First-principles data

Within r2SCAN+rVV10, Bi5Sb7 (Cm) is found to have a Fermi-level DOS projected onto Bi 6s orbitals (per eV per Bi atom) of 0.003, a Fermi-level DOS projected onto Bi 6p orbitals (per eV per Bi atom) of 0.011, a Fermi-level DOS projected onto Sb 5s orbitals (per eV per Sb atom) of 0.002 and a Fermi-level DOS projected onto Sb 5p orbitals (per eV per Sb atom) of 0.015.
VWC (P3m1) was studied in r2SCAN meta-GGA, where its Fermi-level DOS projected onto V 3d orbitals (per eV per V atom) equals 0.80, its Fermi-level DOS projected onto W 5d orbitals (per eV per W atom) equals 0.48 and its Fermi-level DOS projected onto C 2p orbitals (per eV per C atom) equals 0.048.
Within r2SCAN meta-GGA, Sr3Al2Si2 (Immm) is found to have a Fermi-level DOS projected onto Sr 4d orbitals (per eV per Sr atom) of 0.35, a Fermi-level DOS projected onto Al 3p orbitals (per eV per Al atom) of 0.21 and a Fermi-level DOS projected onto Si 3p orbitals (per eV per Si atom) of 0.13.
Within r2SCAN meta-GGA, cubic TaNi4Cu intermetallic (F-43m, No. 216) is found to have a Fermi-level DOS projected onto Ta 5d orbitals (per eV per Ta atom) of 0.47, a Fermi-level DOS projected onto Ni 3d orbitals (per eV per Ni atom) of 0.64 and a Fermi-level DOS projected onto Cu 3d orbitals (per eV per Cu atom) of 0.080.
cubic Er6Zn23Ge (erbium zinc germanide) (Fm-3m, No. 225) was studied in r2SCAN meta-GGA, where its Fermi-level DOS projected onto Er 5d orbitals (per eV per Er atom) equals 0.80, its Fermi-level DOS projected onto Zn 3d orbitals (per eV per Zn atom) equals 0.009, its Fermi-level DOS projected onto Ge 4s orbitals (per eV per Ge atom) equals 0.007 and its Fermi-level DOS projected onto Ge 4p orbitals (per eV per Ge atom) equals 0.24.
Within r2SCAN meta-GGA, NbSiP (I4/mmm) is found to have a Fermi-level DOS projected onto Nb 4d orbitals (per eV per Nb atom) of 0.79, a Fermi-level DOS projected onto Si 3p orbitals (per eV per Si atom) of 0.089 and a Fermi-level DOS projected onto P 3p orbitals (per eV per P atom) of 0.10.
cubic Fe3Sn7 intermetallic (Im-3m, No. 229) was studied in r2SCAN meta-GGA, where its Fermi-level DOS projected onto Fe 3d orbitals (per eV per Fe atom) equals 0.88, its Fermi-level DOS projected onto Sn 5s orbitals (per eV per Sn atom) equals 0.071 and its Fermi-level DOS projected onto Sn 5p orbitals (per eV per Sn atom) equals 0.40.
Within r2SCAN+rVV10, hexagonal ZrTe2 (zirconium telluride) (P63mc, No. 186) is found to have a Fermi-level DOS projected onto Zr 4d orbitals (per eV per Zr atom) of 0.41, a Fermi-level DOS projected onto Te 5s orbitals (per eV per Te atom) of 0.005 and a Fermi-level DOS projected onto Te 5p orbitals (per eV per Te atom) of 0.098.
Within r2SCAN meta-GGA, tetragonal Pt5PbSi (platinum lead silicide) (P4/mmm, No. 123) is found to have a Fermi-level DOS projected onto Pt 5d orbitals (per eV per Pt atom) of 0.16, a Fermi-level DOS projected onto Pb 6s orbitals (per eV per Pb atom) of 0.034, a Fermi-level DOS projected onto Pb 6p orbitals (per eV per Pb atom) of 0.13 and a Fermi-level DOS projected onto Si 3p orbitals (per eV per Si atom) of 0.038.
Within r2SCAN meta-GGA, rhombohedral BaRh2IrGa4 intermetallic (R-3m, No. 166) is found to have a Fermi-level DOS projected onto Ba 5d orbitals (per eV per Ba atom) of 0.77, a Fermi-level DOS projected onto Rh 4d orbitals (per eV per Rh atom) of 0.46, a Fermi-level DOS projected onto Ir 5d orbitals (per eV per Ir atom) of 0.37, a Fermi-level DOS projected onto Ga 4s orbitals (per eV per Ga atom) of 0.022 and a Fermi-level DOS projected onto Ga 4p orbitals (per eV per Ga atom) of 0.23.
Within r2SCAN meta-GGA, rhombohedral MgTi4Se8 (magnesium titanium selenide) (R-3m, No. 166) is found to have a Fermi-level DOS projected onto Ti 3d orbitals (per eV per Ti atom) of 1.29 and a Fermi-level DOS projected onto Se 4p orbitals (per eV per Se atom) of 0.091.
monoclinic Mg2AuGa2 intermetallic (C2/m, No. 12) was studied in r2SCAN meta-GGA, where its Fermi-level DOS projected onto Au 5d orbitals (per eV per Au atom) equals 0.058, its Fermi-level DOS projected onto Ga 4s orbitals (per eV per Ga atom) equals 0.052 and its Fermi-level DOS projected onto Ga 4p orbitals (per eV per Ga atom) equals 0.39.
Within r2SCAN meta-GGA, Ti4Ga2AlGe5 (I-4m2) is found to have a Fermi-level DOS projected onto Ti 3d orbitals (per eV per Ti atom) of 1.00, a Fermi-level DOS projected onto Ga 4s orbitals (per eV per Ga atom) of 0.038, a Fermi-level DOS projected onto Ga 4p orbitals (per eV per Ga atom) of 0.084, a Fermi-level DOS projected onto Al 3p orbitals (per eV per Al atom) of 0.15, a Fermi-level DOS projected onto Ge 4s orbitals (per eV per Ge atom) of 0.019 and a Fermi-level DOS projected onto Ge 4p orbitals (per eV per Ge atom) of 0.16.
tetragonal Ca4Co3In16 intermetallic (P4/mmm, No. 123) was studied in r2SCAN meta-GGA, where its Fermi-level DOS projected onto Ca 3d orbitals (per eV per Ca atom) equals 0.36, its Fermi-level DOS projected onto Co 3d orbitals (per eV per Co atom) equals 0.85, its Fermi-level DOS projected onto In 5s orbitals (per eV per In atom) equals 0.044 and its Fermi-level DOS projected onto In 5p orbitals (per eV per In atom) equals 0.28.
Within r2SCAN meta-GGA, tetragonal ordered LaIr2As1.5P0.5 (P-4m2, No. 115) is found to have a Fermi-level DOS projected onto La 5d orbitals (per eV per La atom) of 0.47, a Fermi-level DOS projected onto La 4f orbitals (per eV per La atom) of 0.10, a Fermi-level DOS projected onto Ir 5d orbitals (per eV per Ir atom) of 0.37, a Fermi-level DOS projected onto As 4s orbitals (per eV per As atom) of 0.034, a Fermi-level DOS projected onto As 4p orbitals (per eV per As atom) of 0.25 and a Fermi-level DOS projected onto P 3p orbitals (per eV per P atom) of 0.19.
Sc12Ni6P (Im-3) was studied in r2SCAN meta-GGA, where its Fermi-level DOS projected onto Sc 3d orbitals (per eV per Sc atom) equals 0.97, its Fermi-level DOS projected onto Ni 3d orbitals (per eV per Ni atom) equals 0.34 and its Fermi-level DOS projected onto P 3p orbitals (per eV per P atom) equals 0.11.